First-principles data

pyrochlore Y2Hf2O7 [Fd-3m], temperature: 300 by Boltzmann equation in the hybrid HSE06 => avg. phonon linewidth/frequency (300 K, BTE, HSE06) 25.22 %
rutile TiO2 [P4_2/mnm, No. 136], temperature: 300 by Boltzmann equation in the hybrid HSE06 => avg. phonon linewidth/frequency (300 K, BTE, HSE06) 23.11 %
ThHf2N4 [Pnma], temperature: 300 by Boltzmann equation in the hybrid HSE06 => avg. phonon linewidth/frequency (300 K, BTE, HSE06) 2.14 %, wave-like tunneling fraction of κL at room temperature from the Boltzmann transport equation with HSE06 7.28 %
CoAs2O6 [P-31m], temperature: 300 by Boltzmann equation in the hybrid HSE06 => avg. phonon linewidth/frequency (300 K, BTE, HSE06) 0.93 %, wave-like tunneling fraction of κL at room temperature from the Boltzmann transport equation with HSE06 1.30 %
ZrMoN2 [P6_3/mmc, No. 194], temperature: 300 by Boltzmann equation in the hybrid HSE06 => avg. phonon linewidth/frequency (300 K, BTE, HSE06) 0.43 %, wave-like tunneling fraction of κL at room temperature from the Boltzmann transport equation with HSE06 0.32 %
Ag2CO3 [P21/m], temperature: 300 by Boltzmann equation in the hybrid HSE06+D3 (remark: relaxed again to an a axis 7% shorter than its try's) => avg. phonon linewidth/frequency (300 K, BTE, HSE06) 12.01 %
Rb3Au3Sb2 [R-3m, No. 166] by Boltzmann equation in the hybrid HSE06 => avg. phonon linewidth/frequency (300 K, BTE, HSE06) 22.85 %
Cr2SnSeO8 [Cmmm, No. 65], temperature: 300 by Boltzmann equation in the hybrid HSE06 => avg. phonon linewidth/frequency (300 K, BTE, HSE06) 0.80 %, wave-like tunneling fraction of κL at room temperature from the Boltzmann transport equation with HSE06 1.00 %
In5SnSb3Te [P1, No. 1], temperature: 300 by Boltzmann equation in the hybrid HSE06 => avg. phonon linewidth/frequency (300 K, BTE, HSE06) 1.22 %, wave-like tunneling fraction of κL at room temperature from the Boltzmann transport equation with HSE06 1.67 %
K2PtBr4 [P4/mmm], temperature: 300 by Boltzmann equation in the hybrid HSE06 => avg. phonon linewidth/frequency (300 K, BTE, HSE06) 12.62 %
perovskite ScCrO3, temperature: 300 by Boltzmann equation in the hybrid HSE06 => avg. phonon linewidth/frequency (300 K, BTE, HSE06) 2.41 %, wave-like tunneling fraction of κL at room temperature from the Boltzmann transport equation with HSE06 12.14 %
Zr2MoO6 [P-1], temperature: 300 by Boltzmann equation in the hybrid HSE06 => avg. phonon linewidth/frequency (300 K, BTE, HSE06) 1.49 %, wave-like tunneling fraction of κL at room temperature from the Boltzmann transport equation with HSE06 2.54 %
NiMnSb2O6 [C2/c, No. 15], temperature: 300 by Boltzmann equation in the hybrid HSE06 => avg. phonon linewidth/frequency (300 K, BTE, HSE06) 2.13 %, wave-like tunneling fraction of κL at room temperature from the Boltzmann transport equation with HSE06 9.21 %
FeAlO3 [R-3, No. 148], temperature: 300 by Boltzmann equation in the hybrid HSE06 => avg. phonon linewidth/frequency (300 K, BTE, HSE06) 1.33 %, wave-like tunneling fraction of κL at room temperature from the Boltzmann transport equation with HSE06 3.11 %
BaCuTe2 [P2_1/c, No. 14], temperature: 300, grain: 50 by Boltzmann equation in the hybrid HSE06 => avg. phonon linewidth/frequency (300 K, BTE, HSE06) 22.20 %
Ca5VO6 [C2/m, No. 12] by Boltzmann equation in the hybrid HSE06 => avg. phonon linewidth/frequency (300 K, BTE, HSE06) 1.46 %
AlCrW2O8 [Cm, No. 8], temperature: 300 by Boltzmann equation in the hybrid HSE06 => avg. phonon linewidth/frequency (300 K, BTE, HSE06) 0.83 %, wave-like tunneling fraction of κL at room temperature from the Boltzmann transport equation with HSE06 1.17 %
BaW4O12 [Im-3m, No. 229], temperature: 300 by Boltzmann equation in the hybrid HSE06 => avg. phonon linewidth/frequency (300 K, BTE, HSE06) 1.41 %, wave-like tunneling fraction of κL at room temperature from the Boltzmann transport equation with HSE06 4.74 %
HfSbTe [C2/m, No. 12], temperature: 300 by Boltzmann equation in the hybrid HSE06 => avg. phonon linewidth/frequency (300 K, BTE, HSE06) 0.40 %, wave-like tunneling fraction of κL at room temperature from the Boltzmann transport equation with HSE06 0.67 %
MnPd3O6 [Cmmm, No. 65], temperature: 300 by Boltzmann equation in the hybrid HSE06 => avg. phonon linewidth/frequency (300 K, BTE, HSE06) 0.89 %, wave-like tunneling fraction of κL at room temperature from the Boltzmann transport equation with HSE06 0.98 %
Pb4TiO6 [Cc] by Boltzmann equation in the hybrid HSE06 => avg. phonon linewidth/frequency (300 K, BTE, HSE06) 18.53 %
MgHg4Te5 [I-4m2, No. 119], temperature: 300 by Boltzmann equation in the hybrid HSE06 => avg. phonon linewidth/frequency (300 K, BTE, HSE06) 4.65 %
EuMnSbF [P4/nmm, No. 129], temperature: 300 by Boltzmann equation in the hybrid HSE06 => avg. phonon linewidth/frequency (300 K, BTE, HSE06) 2.30 %, wave-like tunneling fraction of κL at room temperature from the Boltzmann transport equation with HSE06 3.30 %
K2LiCuF6 [Fm-3m, No. 225], temperature: 300 by Boltzmann equation in the hybrid HSE06 => avg. phonon linewidth/frequency (300 K, BTE, HSE06) 11.91 %
HfWO4 [I41/amd], temperature: 300 by Boltzmann equation in the hybrid HSE06 => avg. phonon linewidth/frequency (300 K, BTE, HSE06) 2.11 %, wave-like tunneling fraction of κL at room temperature from the Boltzmann transport equation with HSE06 6.59 %
SnVO4 [I4_1md, No. 109], temperature: 300 by Boltzmann equation in the hybrid HSE06 => avg. phonon linewidth/frequency (300 K, BTE, HSE06) 16.60 %
GdVO4 [I4_1/amd, No. 141], temperature: 300 by Boltzmann equation in the hybrid HSE06 => avg. phonon linewidth/frequency (300 K, BTE, HSE06) 1.91 %, wave-like tunneling fraction of κL at room temperature from the Boltzmann transport equation with HSE06 4.96 %
crednerite CuMnO2, temperature: 300 by Boltzmann equation in the hybrid HSE06 => avg. phonon linewidth/frequency (300 K, BTE, HSE06) 1.78 %, wave-like tunneling fraction of κL at room temperature from the Boltzmann transport equation with HSE06 0.54 %
Tl2Hg5Te8 [I-4m2, No. 119], temperature: 300 by Boltzmann equation in the hybrid HSE06 => avg. phonon linewidth/frequency (300 K, BTE, HSE06) 5.42 %, wave-like tunneling fraction of κL at room temperature from the Boltzmann transport equation with HSE06 12.30 %
Sn2Te3 [Pnma, No. 62], temperature: 300 by Boltzmann equation in the hybrid HSE06+D3 (remark: relaxed again to an a axis 10% shorter than its try's) => avg. phonon linewidth/frequency (300 K, BTE, HSE06) 3.16 %, wave-like tunneling fraction of κL at room temperature from the Boltzmann transport equation with HSE06 17.56 %
Hg3SeS2 [Cc, No. 9], temperature: 300 by Boltzmann equation in the hybrid HSE06 => avg. phonon linewidth/frequency (300 K, BTE, HSE06) 7.09 %
Sc6IrO12 [R-3, No. 148], temperature: 300 by Boltzmann equation in the hybrid HSE06 => avg. phonon linewidth/frequency (300 K, BTE, HSE06) 2.37 %, wave-like tunneling fraction of κL at room temperature from the Boltzmann transport equation with HSE06 11.96 %